monoclinic hafnium dioxide [P2_1/c, monoclinic], N_O-Ba_Hf, charge +2, spin 1/2, on the O site with 3 Hf at a mean 2.08 Å, about C1 symmetry, nucleus: Hf with 6 O at 2.00 to 2.22 Å, 3.26 Å from the atom with the most spin by HSE06 → site spin magnetisation (Voronoi-cell integration) 0.006 electrons, PAW-sphere p spin population of the atom 0.001 electrons, d-orbital spin population in the atom's PAW sphere 0.005 electrons
non-crystalline In-Zn oxide of metal composition In:Zn = 1:5, Zn atom (with a share of the trapped electrons; neighbours O at 1.95, 2.04 and 2.06 Å; nearest metal Zn at 2.46 Å; 1.81 Å from the defect) at an O vacancy (charge 0; the missing O was bonded to 4 Zn; nearest metals Zn at 1.7 Å, Zn at 1.7 Å, Zn at 1.8 Å, Zn at 2.4 Å and Zn at 3.2 Å) by r2SCAN (remark: a learned potential made the glass) → excess s-electron population in the atomic sphere over that of the same atom in the absence of the defect 0.05
bixbyite In2O3 [Ia-3], Mo on In's site next to interstitial O, in its lowest form at each charge by DD-r2SCAN (remark: not checked against measurements) → Ω_rel at q = 0 1.7 Å³
α-cristobalite SiO2(101) surface with 4.9 single silanol groups per nm², band of the rock of CH3 bonded to Si (mixed with the antisymmetric Si-C stretch of CH3 bonded to Si; the 2nd highest in wavenumber of 3 such; 2 modes per cell) at the reacting site before the step O-SiMe3* + ZrCp(NMe2)3 → O-Zr(C5H5)(NMe2)2* + SiMe3(NMe2) (earlier: SiMe3(NMe2) binds at O-H and loses NMe2 as HNMe2), 1.6 nm² cell by r2SCAN+rVV10 (remark: not checked against measurements) → infrared band strength per cell for out-of-plane polarisation 0.1 km/mol
reaction Ir(EtCp)(cod)* + O* → Ir(cod)* + cyclo[C(CH2CH3)(O)CHCHCHCH]* on Ir(211), cod: 1,5-cyclooctadiene by harmonic transition-state theory on RPBE//rev-vdW-DF2 (remark: the saddle is only one stage's, and another may be higher; the barrier may be far too high, as the path may not begin at the reactant's lowest pose; DFT didn't follow the whole path) → common logarithm of the rate constant of the back reaction in s⁻¹ per site, at 300 °C and unit coverages -19.5
reaction ZrCpCl3(g) + 3 SiH2I2(g) → ZrSi2(s) + CpH(g) + SiI4(g) + 3 HCl(g) + 2 HI(g) by optB88-vdW//rev-vdW-DF2 (remark: this method missed its lab check, putting depositions too far uphill) → E_elec(products) − E_elec(reactants) 5.07 eV, thermodynamic driving force as ΔG of reaction at 200 °C, each gas at 1 bar 3.42 eV, thermodynamic driving force as ΔG of reaction at 300 °C, each gas at 1 bar 3.09 eV, thermodynamic driving force as ΔG of reaction at 400 °C, each gas at 1 bar 2.77 eV
N2(ads) on Ti5Si3(0001) with Si/Ti termination by optB88-vdW//rev-vdW-DF2 (remark: the same calculation in rev-vdW-DF2 missed its lab check on binding energies; the program warned about an electronic state) → harmonic Gibbs free energy of adsorption at 10 Pa and 200 °C -1.18 eV, harmonic Gibbs free energy of adsorption at 10 Pa and 300 °C -0.93 eV, harmonic Gibbs free energy of adsorption at 10 Pa and 400 °C -0.69 eV
amorphous Si3N4 slab terminated by NH2 (4.3 nm⁻²) and NH (4.3 nm⁻²), C atom (in a molecule with no bond to the surface; bonded to 3 H and N; one of 2 alike) of intact adsorbed SiMe3(NMe2), coverage 0.86 per nm² by PBEsol ΔSCF on r2SCAN+rVV10 geometries (remark: not checked against measurements; one small patch, and a learned potential made the glass; the surface is metastable, as it has a lower form) → XPS chemical shift of C 1s with respect to C bonded to 3 H and one N in gaseous (dimethylamino)trimethylsilane -1.01 eV